* Mo (Im-3m), periodically ordered alloy containing 1 Si_Mo per 16 Mo lattice sites, neutral Mo₁₅Si supercell, space group Pm-3m, uniaxial tension along [100], transverse stresses relaxed: DFT (r2SCAN) true stress at 1% elongation 3.45 GPa, true stress at 2.5% elongation 8.24 GPa, true stress at 5% elongation 15.3 GPa, true stress at 7.5% elongation 20.7 GPa, true stress at 10% elongation 24.6 GPa, true stress at 12.5% elongation 26.3 GPa
* AlMo₃ (Pm-3n), Cr₃Si prototype, [100] tensile loading, all other stresses zero: DFT-PBEsol true stress at 1% elongation 3.88 GPa, true stress at 2.5% elongation 9.22 GPa, true stress at 5% elongation 17.0 GPa, true stress at 7.5% elongation 23.6 GPa, true stress at 10% elongation 29.0 GPa, true stress at 12.5% elongation 33.2 GPa
* W (Im-3m), periodically ordered alloy containing 1 Zn_W per 16 W lattice sites, neutral W₁₅Zn supercell, space group Pm-3m, uniaxial tension along [100], transverse stresses relaxed: DFT-PBEsol true stress at 1% elongation 3.62 GPa, true stress at 2.5% elongation 8.58 GPa, true stress at 5% elongation 15.5 GPa, true stress at 7.5% elongation 20.5 GPa, true stress at 10% elongation 23.0 GPa, true stress at 12.5% elongation 23.8 GPa
* Cu (Fm-3m), periodically ordered alloy containing 1 Pb_Cu per 16 Cu lattice sites, Cu₁₅Pb (neutral, Im-3m), loaded in tension along [110] with the transverse and shear stresses relaxed: DFT-PBEsol true stress at 1% elongation 1.12 GPa, true stress at 2.5% elongation 2.45 GPa, true stress at 5% elongation 3.65 GPa, true stress at 6.2% elongation 3.82 GPa, true stress at 6.8% elongation 3.84 GPa, true stress at 7.5% elongation 3.82 GPa
* CuI (F-43m), under uniaxial tension along [110], all other stress components relaxed: DFT-PBEsol (remark: past the first instability in r2SCAN) true stress at 17.5% elongation 5.55 GPa, true stress at 20% elongation 5.64 GPa, true stress at 22.5% elongation 5.62 GPa, true stress at 25% elongation 5.49 GPa
* AlRh (Pm-3m), under uniaxial tension along [111], all other stress components relaxed: DFT-PBEsol true stress at 15% elongation 21.1 GPa
* TiN (Fm-3m), periodically ordered alloy containing 1 S_N per 8 N lattice sites, neutral Ti8N7S cell of symmetry Fm-3m, in tension along [100], other stresses relaxed: DFT (r2SCAN) true stress at 15% elongation 29.4 GPa, true stress at 17.5% elongation 29.2 GPa, true stress at 20% elongation 28.7 GPa
* Ti₂N (P4₂/mnm), anti-rutile-type structure, in tension along [001], other stresses relaxed: DFT-PBEsol true stress at 15% elongation 36.0 GPa, true stress at 17.5% elongation 38.4 GPa, true stress at 20% elongation 40.2 GPa, true stress at 22.5% elongation 41.4 GPa, true stress at 25% elongation 42.1 GPa, true stress at 27.5% elongation 42.4 GPa
* Ru (P6₃/mmc), periodically ordered alloy containing 1 Al_Ru per 16 Ru lattice sites, charge-neutral Ru₁₅Al cell with P-6m2 symmetry, under [0001] uniaxial tensile stress, remaining stresses zero: RPBE true stress at 1% elongation 4.34 GPa, true stress at 2.5% elongation 10.4 GPa, true stress at 5% elongation 19.1 GPa, true stress at 7.5% elongation 25.9 GPa, true stress at 10% elongation 29.1 GPa, true stress at 11.2% elongation 30.0 GPa
* Ag (Fm-3m), under uniaxial tension along [211], all other stress components relaxed: DFT (r2SCAN) (remark: past the first instability in r2SCAN) true stress at 10% elongation 5.80 GPa, true stress at 12.5% elongation 6.40 GPa, true stress at 15% elongation 6.70 GPa, true stress at 17.5% elongation 6.74 GPa, true stress at 20% elongation 6.60 GPa
* TaN (P-62m), ε structure, uniaxial tensile stress in the [0001] direction: DFT (r2SCAN) (remark: past the first instability in r2SCAN) true stress at 35% elongation 79.1 GPa, true stress at 37.5% elongation 78.4 GPa, true stress at 40% elongation 77.1 GPa
* AlFe (Pm-3m), under uniaxial tension along [110], all other stress components relaxed: DFT (r2SCAN) (remark: a lower, probably false magnetic state was set aside; run without spin, though a magnetic state lies lower at the highest stress) true stress at 1% elongation 3.10 GPa, true stress at 2.5% elongation 7.51 GPa, true stress at 5% elongation 14.3 GPa
* HfO₂ (Pca2₁), polar orthorhombic, axes b < c < a, uniaxial tension along [010], other stresses relaxed: DFT (r2SCAN) true stress at 1% elongation 3.47 GPa, true stress at 2.5% elongation 8.82 GPa, true stress at 5% elongation 17.8 GPa, true stress at 7.5% elongation 26.5 GPa, true stress at 10% elongation 34.3 GPa, true stress at 12.5% elongation 40.6 GPa
* NiGe (Pnma), structure type MnP, lattice parameters b < a < c, [001] tensile test under uniaxial stress conditions: RPBE true stress at 10.6% elongation 6.45 GPa, true stress at 11.2% elongation 1.54 GPa, true stress at 12.5% elongation 2.26 GPa
* Al₃V (I4/mmm), tI8 D0₂₂, stretched along [100] under uniaxial stress: RPBE (remark: past the first instability in r2SCAN) true stress at 13.8% elongation 17.8 GPa, true stress at 14.4% elongation 17.7 GPa, true stress at 15% elongation 16.5 GPa
* GaAs (F-43m), uniaxial tension along [100] superimposed on a constant hydrostatic pressure of 8 GPa, other stress components relaxed, stress and strain relative to the hydrostatic state: RPBE (remark: past the first instability in r2SCAN) true stress at 25% elongation 19.8 GPa
* ZrN (Fm-3m), uniaxial tension along [111] superimposed on a constant hydrostatic pressure of 4 GPa, other stress components relaxed, stress and strain relative to the hydrostatic state: DFT-PBEsol (remark: past the first instability in r2SCAN) true stress at 22.5% elongation 70.2 GPa, true stress at 25% elongation 76.2 GPa, true stress at 27.5% elongation 81.5 GPa, true stress at 30% elongation 86.3 GPa, true stress at 32.5% elongation 90.5 GPa, true stress at 35% elongation 93.9 GPa
* Ni (Fm-3m), under uniaxial tension along [100], all other stress components relaxed: DFT-PBEsol (remark: past the first instability in PBEsol) true stress at 45% elongation 39.8 GPa
* Al₃Nb (I4/mmm), tI8 D0₂₂, stretched along [001] under uniaxial stress: DFT (r2SCAN) (remark: past the first instability in r2SCAN) true stress at 17.5% elongation 30.5 GPa, true stress at 20% elongation 31.8 GPa, true stress at 22.5% elongation 32.5 GPa, true stress at 25% elongation 32.7 GPa, true stress at 27.5% elongation 32.4 GPa, true stress at 30% elongation 31.8 GPa
* TaAl3 (I4/mmm), D022 structure, in uniaxial strain normal to (110), lateral lattice held: DFT (r2SCAN) true stress at 1.2% elongation 3.83 GPa, true stress at 3% elongation 8.80 GPa, true stress at 6% elongation 15.4 GPa, true stress at 9% elongation 20.2 GPa, true stress at 12% elongation 23.6 GPa, true stress at 15% elongation 25.8 GPa
* BeTe (F-43m), under uniaxial tension along [111], all other stress components relaxed: DFT-PBEsol true stress at 15% elongation 11.0 GPa, true stress at 16.2% elongation 10.9 GPa, true stress at 17.5% elongation 10.6 GPa
* CoAl (Pm-3m), in uniaxial strain normal to (111), lateral lattice held: DFT (r2SCAN) (remark: run without spin, though a magnetic state lies lower at the highest stress) true stress at 36% elongation 36.2 GPa
* WC (P-6m2), WC prototype, [0001] tensile loading, all other stresses zero: DFT-PBEsol (remark: past the first instability in r2SCAN) true stress at 30% elongation 109.5 GPa, true stress at 32.5% elongation 108.3 GPa, true stress at 35% elongation 106.0 GPa
* CdSe (F-43m), under uniaxial tension along [110], all other stress components relaxed: RPBE true stress at 15% elongation 4.55 GPa, true stress at 17.5% elongation 4.92 GPa, true stress at 20% elongation 5.20 GPa, true stress at 22.5% elongation 5.39 GPa, true stress at 25% elongation 5.51 GPa, true stress at 27.5% elongation 5.58 GPa